{"formula": "Co1 Ni1 Zr2", "sg": "#11", "case": "+0.5% biaxial strain in the (001) plane", "xc": "optB88-vdW", "calculated band gap [eV]": 0.00}
{"formula": "β-copper(I) tetraiodomercurate(II)", "sg": "#121", "case": "+3% uniaxial strain along [001], other dimensions held", "xc": "DFT-r2SCAN", "energy relative to the unstrained cell [meV/atom]": 2.219, "uniaxial stress, positive in tension [GPa]": 0.695}
{"formula": "Ag1 V5", "sg": "#65", "xc": "DFT-r2SCAN", "density of states within about 0.2 eV of the Fermi level [states/eV per atom]": 0.884}
{"formula": "Ge2 Pd3 Ru3 Si1", "sg": "#38", "xc": "MACE-MPA-0 (machine-learned potential)", "remark": "doubtful: it relaxed to a cell whose proportions differ from the given one's by over 8%", "bulk modulus [GPa]": 169}
{"formula": "Nb1 Ru1 V2", "sg": "#123", "xc": "DFT-r2SCAN", "volume [Å³/atom]": 14.3}
{"formula": "MgTl2Se4", "sg": "P-42m", "xc": "PET-OMAD-S (machine-learned potential)", "elastic constant C44 [GPa]": 19.81, "Poisson's ratio (Hill average)": 0.285, "longitudinal speed of sound in a polycrystal [km/s]": 2.711, "transverse speed of sound in a polycrystal [km/s]": 1.486, "elastic Debye temperature [K]": 161.3}
{"formula": "Al1 Co1 Mn2", "sg": "#216", "case": "+1.5% biaxial strain in the (110) plane", "xc": "r2SCAN+rVV10", "remark": "doubtful: the run may have ended in a false, metastable or unconverged electronic or spin state", "volume [Å³/atom]": 13.0}
{"formula": "Sn3Ge5", "sg": "I-42m", "xc": "DFT (LDA)", "density of states within about 0.4 eV of the Fermi level [states/eV per atom]": 0.454, "highest zone-centre vibration of the computed cell [cm⁻¹]": 185.1}